At the r²SCAN with semicore states level, an O atom (bonded to 3 Ga at 1.85 to 1.98 Å) in amorphous multicomponent oxide with In, Ga and Zn cations in a mole ratio of 1:4:1 (no defects, quench #8) (remark: such values missed their lab check; a learned potential made the glass) shows a nuclear quadrupole coupling constant C_Q of ¹⁷O of 6.07 MHz.

At the LAK on r²SCAN geometries level, an O atom (bonded to 1 In and 2 Ga; 3.76 Å from the defect) at an O vacancy holding one H (charge +1; as H on metal; the missing O was bonded to 1 In, 2 Ga and 1 Zn; nearest metals Ga at 1.8 Å, Zn at 2.2 Å, In at 2.4 Å, Ga at 3.1 Å and Zn at 3.5 Å) in amorphous multicomponent oxide with In, Ga and Zn cations in a mole ratio of 2:3:1 (remark: such values missed their lab check; a learned potential made the glass; includes a lasting rearrangement of the glass) shows a nuclear quadrupole coupling constant C_Q of ¹⁷O of 3.14 MHz.

According to HSE06 on r²SCAN geometries, an O atom (bonded to 2 In and 2 Ga; 2.70 Å from the defect) at interstitial H (charge -1; as H on metal; nearest metals Ga at 1.7 Å, In at 2.2 Å, In at 2.8 Å, Ga at 2.9 Å and Ga at 3.1 Å) in amorphous In-Ga oxide (In:Ga = 2:1) (remark: such values missed their lab check; a learned potential made the glass; the structure isn't a minimum in HSE06; usually not the lowest form at this charge; the sign means little, as η is near 1) has a nuclear quadrupole coupling constant C_Q of ¹⁷O of 3.06 MHz.

At the LAK on r²SCAN geometries level, an O atom (bonded to 2 In and 2 Zn; 2.86 Å from the defect) at an O vacancy holding one H (charge -1; as H on metal; the missing O was bonded to 2 In and 1 Zn; nearest metals In at 1.4 Å, In at 2.0 Å, Zn at 3.1 Å, Zn at 3.2 Å and In at 3.7 Å) in amorphous In-Zn oxide (In:Zn = 2:1) (remark: such values missed their lab check; a learned potential made the glass; metals trap two of the electrons, and in HSE06 such forms are almost never as stable as charge +1; includes a lasting rearrangement of the glass) shows a nuclear quadrupole coupling constant C_Q of ¹⁷O of 2.36 MHz.

According to HSE06 on r²SCAN geometries, an O atom (bonded to 3 Ga; 3.38 Å from the defect) at interstitial H (charge -1; as a hydroxyl; nearest metals Ga at 2.3 Å, Ga at 2.3 Å, Zn at 3.0 Å, Ga at 3.0 Å and Ga at 3.1 Å) in amorphous Ga-Zn oxide (Ga:Zn = 5:1) (remark: such values missed their lab check; a learned potential made the glass; the structure isn't a minimum in HSE06; metals trap two of the electrons) has a nuclear quadrupole coupling constant C_Q of ¹⁷O of 5.86 MHz.

At the LAK on r²SCAN geometries level, an O atom (bonded to 2 In and 2 Zn; 2.83 Å from the defect) (the higher in coupling of 2 such) at an O vacancy holding one H (charge -1; as H on metal; the missing O was bonded to 1 In and 3 Zn; nearest metals Zn at 1.9 Å, Zn at 2.1 Å, In at 2.3 Å, Zn at 2.4 Å and Zn at 2.8 Å) in amorphous In-Zn-O with In:Zn = 1:2 (remark: such values missed their lab check; a learned potential made the glass; it may ionize in a larger cell; metals trap two of the electrons, and in HSE06 such forms are almost never as stable as charge +1) shows a nuclear quadrupole coupling constant C_Q of ¹⁷O of 2.60 MHz.

According to LAK on r²SCAN geometries, an O atom (bonded to 2 Ga and 2 Zn at 1.86 to 2.14 Å) in amorphous Ga-Zn-O with Ga:Zn = 1:1 (no defects, quench #4) (remark: such values missed their lab check; a learned potential made the glass) has a nuclear quadrupole coupling constant C_Q of ¹⁷O of -2.08 MHz.

At the LAK on r²SCAN geometries level, an O atom (bonded to 3 Ga; 2.86 Å from the defect) at an O vacancy holding one H (charge -1; as H on metal; the missing O was bonded to 3 Ga; nearest metals Ga at 1.9 Å, Ga at 2.2 Å, Ga at 2.5 Å, Ga at 2.5 Å and Ga at 2.9 Å) in amorphous In-Ga-O with In:Ga = 1:2 (remark: such values missed their lab check; a learned potential made the glass; metals trap two of the electrons, and in HSE06 such forms are almost never as stable as charge +1; includes a lasting rearrangement of the glass) shows a nuclear quadrupole coupling constant C_Q of ¹⁷O of 6.20 MHz.

At the r2SCAN level, an O atom (bonded to 3 In; 3.53 Å from the defect) at an O vacancy holding one H (charge +1; as H on metal; the missing O was bonded to 2 In and 2 Zn; nearest metals Zn at 1.5 Å, In at 2.2 Å, In at 2.3 Å, Zn at 2.3 Å and Zn at 3.4 Å) in amorphous multicomponent oxide with In, Ga and Zn cations in a mole ratio of 3:1:1 (remark: such values missed their lab check; a learned potential made the glass) shows a nuclear quadrupole coupling constant C_Q of ¹⁷O of 5.09 MHz and an asymmetry parameter of the nuclear quadrupole interaction of 0.42.

According to r2SCAN, an O atom (bonded to 1 In and 2 Ga; 3.31 Å from the defect) at an O vacancy (charge 0; the missing O was bonded to 3 Ga; nearest metals Ga at 1.5 Å, Ga at 1.7 Å, Ga at 1.9 Å, Ga at 3.6 Å and Ga at 3.6 Å) in amorphous In-Ga-O with In:Ga = 1:5 (remark: such values missed their lab check; a learned potential made the glass) has a nuclear quadrupole coupling constant C_Q of ¹⁷O of 5.88 MHz and an asymmetry parameter of the nuclear quadrupole interaction of 0.05.

According to LAK on r²SCAN geometries, an O atom (bonded to 4 Zn; 2.96 Å from the defect) at interstitial H (charge -1; as H on metal; nearest metals Zn at 1.5 Å, Zn at 2.0 Å, Zn at 2.7 Å, Zn at 2.8 Å and Zn at 3.0 Å) in amorphous Ga-Zn-O with Ga:Zn = 1:5 (remark: such values missed their lab check; a learned potential made the glass; usually not the lowest form at this charge; the sign means little, as η is near 1) has a nuclear quadrupole coupling constant C_Q of ¹⁷O of -1.27 MHz.

At the LAK on r²SCAN geometries level, an O atom (bonded to 4 In; 2.79 Å from the defect) at an O vacancy holding two H (charge 0; as two H on metals; the missing O was bonded to 4 In; nearest metals In at 2.1 Å, In at 2.2 Å, In at 2.5 Å, In at 2.5 Å and Ga at 3.6 Å) in amorphous multicomponent oxide with In, Ga and Zn cations in a mole ratio of 3:1:2 (remark: such values missed their lab check; a learned potential made the glass) shows a nuclear quadrupole coupling constant C_Q of ¹⁷O of -1.58 MHz.